{"compound": "CaGa2N2", "space_group": "R-3m", "method": "DFT-r2SCAN", "D_calc [g/cm^3]": 5.22, "E_hull (compound itself excluded from the hull) [meV/atom]": 15, "cohesive energy per atom [eV atom⁻¹]": 4.23}
{"compound": "CsInHfBr6", "space_group": "F-43m", "method": "DFT-HSE06", "calculated E_g^dir [eV]": 4.21, "calculated E_g (with SOC) [eV]": 4.05}
{"compound": "Li13Zn11N12", "space_group": "P1", "system": "neutral nitrogen vacancy", "method": "DFT-PBEsol", "net magnetic moment of the vacancy supercell relative to the pristine supercell [μ_B]": 0.00}
{"compound": "Rb2SrTa2O7", "space_group": "I4/mmm", "method": "DFT-HSE06", "calculated VBM–CBM gap [eV]": 3.6}
{"compound": "YZr2", "space_group": "P6/mmm", "system": "(10-12)-oriented surface", "method": "DFT-r2SCAN", "surface energy [J m-2]": 1.6}
{"compound": "BaLaSbS2", "space_group": "P4/nmm", "method": "r2SCAN+rVV10", "magnetization M [Bohr magnetons per atom]": 0.0}
{"compound": "Ba2CaMoO6", "space_group": "I4/m", "method": "DFT-r2SCAN", "magnetization M [Bohr magnetons per atom]": 0.0}
{"compound": "La3Pd4Se", "space_group": "P4/mmm", "method": "DFT-r2SCAN", "ΔE_f [eV atom⁻¹]": -1.2}
{"compound": "Ba13Ta16O48", "space_group": "Fm-3m", "method": "DFT-r2SCAN", "D_calc [g/cm^3]": 8.47, "E_hull (compound itself excluded from the hull) [meV/atom]": 23, "cohesive energy per atom [eV atom⁻¹]": 6.97, "N(E_F) [per eV per atom]": 0.20}
{"compound": "SrRuO3(O2)", "space_group": "P-1", "method": "r2SCAN+U", "magnetization M [Bohr magnetons per atom]": 0.0}
{"compound": "BiCuS", "space_group": "P1", "method": "DFT-r2SCAN", "remark": "+0.66 eV and +1.28 eV on other faces", "r²SCAN adsorption energy difference ΔE_H* − ΔE_Cl* [eV]": 0.93}
{"compound": "Bi3GaO6", "space_group": "Cmc21", "method": "DFT-r2SCAN", "D_calc [g/cm^3]": 8.56, "E_hull (compound itself excluded from the hull) [meV/atom]": 58, "cohesive energy per atom [eV atom⁻¹]": 4.11}
{"compound": "RhIr", "space_group": "P-6m2", "system": "no spin", "method": "DFT-r2SCAN", "volume per atom [A^3/atom]": 14}
{"compound": "L10 CoPt", "system": "(101)-oriented surface", "method": "DFT-r2SCAN", "work function Φ [eV]": 5.1}
{"compound": "InSbSe", "space_group": "P3m1", "system": "(0001) surface", "method": "r2SCAN+rVV10", "surface energy [J m-2]": 0.1}
{"compound": "Ta2Al4C5", "space_group": "R-3m", "method": "DFT-r2SCAN", "ΔE_f [eV atom⁻¹]": -0.3}
{"compound": "BiMg3Al5Te9", "space_group": "Pm", "system": "Br on Te's site", "method": "a hydrogen-like model (on r2SCAN+rVV10's band mass)", "remark": "a hydrogen-like estimate", "HSE06-calculated depth ΔE of the deepest defect level from the closer of E_c and E_v [eV]": 0.03, "HSE06 depth of the Br donor level below the CBM [eV]": 0.03}
{"compound": "AgNb2Se4", "space_group": "R-3m", "method": "r2SCAN+rVV10", "magnetization M [Bohr magnetons per atom]": 0.0}
{"compound": "Mn4SnGe", "space_group": "P4/nmm", "method": "DFT-r2SCAN", "compression modulus [GPa]": 78}
{"compound": "HgF2·H2O", "space_group": "P21/c", "method": "DFT-r2SCAN", "compression modulus [GPa]": 17}
{"compound": "Ge2Si", "space_group": "I4/mmm", "method": "DFT-r2SCAN", "ΔE_f [eV atom⁻¹]": 0.1}
{"compound": "Ni3InGa3", "space_group": "P-3m1", "system": "(0001)-oriented surface, spin polarisation off", "method": "DFT-r2SCAN", "surface energy [J m-2]": 0.5}
{"compound": "InAl3Sb4", "space_group": "Pmc21", "method": "DFT-r2SCAN", "electronic part of the relative permittivity at the r²SCAN level": 10.79}
{"compound": "ZrAl8C7", "space_group": "R-3m", "method": "r2SCAN+rVV10", "volume per atom [A^3/atom]": 12}